## Ba2IrO4 in I4/mmm, +0.5% biaxial strain in the (110) plane
SG4 results
density of states within about 0.2 eV of the Fermi level: 0.526 states/eV per atom
energy relative to the unstrained cell: 0.387 meV/atom
mean in-plane stress, positive in tension: 1.016 GPa

## TaVSi2P2 in P4mm
MS2 results
density of states within about 0.2 eV of the Fermi level: 0.243 states/eV per atom

## ordered Zr0.25Ti0.75Si in Cm, -2% uniaxial strain along [100]
r2SCAN results
density of states within about 0.2 eV of the Fermi level: 0.374 states/eV per atom
energy relative to the unstrained cell: 3.433 meV/atom
uniaxial stress, positive in tension: -3.485 GPa

## VAuAl in P63/mmc
r²SCAN+rVV10 results
remark: not the ground state
density of states within about 0.2 eV of the Fermi level: 0.455 states/eV per atom
spin polarisation near the Fermi level: 32.96 %
largest spin moment on one atom: 2.291 μB

## WCu in P4/mmm, on the lattice of WIr
LDA results
density of states within about 0.2 eV of the Fermi level: 0.792 states/eV per atom
mean Fermi velocity: 4.613 10⁵ m/s
Drude plasma energy (mean over directions): 6.521 eV
Drude plasma energy (in the basal plane): 7.199 eV
Drude plasma energy (along c): 4.892 eV
resistivity times mean free path, ρλ (mean over directions): 7.260 10⁻¹⁶ Ω m²

## VPd7 in Fm-3m
PBEsol results
density of states within about 0.2 eV of the Fermi level: 1.466 states/eV per atom
spin polarisation near the Fermi level: 27.71 %
shear modulus (Hill average): 72.88 GPa
Young's modulus (Hill average): 194.9 GPa
elastic constant C11: 255.7 GPa
elastic constant C12: 171.6 GPa

## TiV2Si6 in C222
HSE06 results
density of states within about 0.2 eV of the Fermi level: 0.240 states/eV per atom

## Ga4N2PAs in R3m
PBEsol results
density of states within about 0.2 eV of the Fermi level: 0.100 states/eV per atom

## CaAg2Ga3 in P6/mmm, on the lattice of CaCu2Ga3
WC results
density of states within about 0.2 eV of the Fermi level: 0.235 states/eV per atom

## SrZn3Ga in I4mm
PBEsol results
density of states within about 0.2 eV of the Fermi level: 0.436 states/eV per atom
Drude plasma energy (mean over directions): 5.873 eV
Drude plasma energy (in the basal plane): 5.729 eV
Drude plasma energy (along c): 6.151 eV
resistivity times mean free path, ρλ (mean over directions): 11.48 10⁻¹⁶ Ω m²
resistivity times mean free path, ρλ (in the basal plane): 11.09 10⁻¹⁶ Ω m²

## ZrCdCu in P-6m2
LDA results
density of states within about 0.2 eV of the Fermi level: 0.529 states/eV per atom
mean Fermi velocity: 4.421 10⁵ m/s

## HfMoInN in P-3m1
PBEsol results
density of states within about 0.2 eV of the Fermi level: 0.597 states/eV per atom
shear modulus (Hill average): 67.39 GPa
Young's modulus (Hill average): 178.2 GPa
elastic constant C11: 232.9 GPa
elastic constant C12: 143.9 GPa
elastic constant C13: 120.0 GPa

## LuRu3B2 in P6/mmm
HSE06 results
density of states within about 0.2 eV of the Fermi level: 0.518 states/eV per atom

## Nb2AuC in P63/mmc
HSE06 results
density of states within about 0.2 eV of the Fermi level: 0.441 states/eV per atom

## InAuNiSn in P3m1
OFR2 results
density of states within about 0.2 eV of the Fermi level: 0.497 states/eV per atom
mean Fermi velocity: 7.643 10⁵ m/s

## Sc3As2S in Immm, at 10 GPa
r²SCAN+D3(BJ) results
density of states within about 0.2 eV of the Fermi level: 0.256 states/eV per atom

## Au2Zn3 in R-3m, on the lattice of Pd2Zn3
r2SCAN results
density of states within about 0.2 eV of the Fermi level: 0.204 states/eV per atom

## NiAl5 in C2/m
HSE12s results
density of states within about 0.2 eV of the Fermi level: 0.319 states/eV per atom

## Sc3GaO in Pm-3m
LDA results
density of states within about 0.2 eV of the Fermi level: 0.540 states/eV per atom
shear modulus (Hill average): 78.89 GPa
Young's modulus (Hill average): 195.2 GPa
elastic constant C11: 242.8 GPa
elastic constant C12: 64.57 GPa
elastic constant C44: 72.72 GPa

## LaHfPd2 in P4/mmm
BEEF-vdW results
density of states within about 0.2 eV of the Fermi level: 0.979 states/eV per atom

## W3NbC2N2 in Pmm2, on the lattice of Ta3NbC2N2
r²SCAN-L results
density of states within about 0.2 eV of the Fermi level: 0.302 states/eV per atom

## HfAu4Ga in Cmmm
PBEsol results
density of states within about 0.2 eV of the Fermi level: 0.245 states/eV per atom
shear modulus (Hill average): 29.72 GPa
Young's modulus (Hill average): 83.90 GPa
Drude plasma energy (mean over directions): 4.317 eV
resistivity times mean free path, ρλ (mean over directions): 21.46 10⁻¹⁶ Ω m²
Poisson's ratio (Hill average): 0.411

## HfTiSn in I4mm
r²SCAN+SOC results
density of states within about 0.2 eV of the Fermi level: 0.775 states/eV per atom
mean Fermi velocity: 2.270 10⁵ m/s

## Ir3In2Al in P4/mmm, +1.2% biaxial strain in the (001) plane
HSE06 results
density of states within about 0.2 eV of the Fermi level: 0.253 states/eV per atom
energy relative to the unstrained cell: 3.859 meV/atom
mean in-plane stress, positive in tension: 3.076 GPa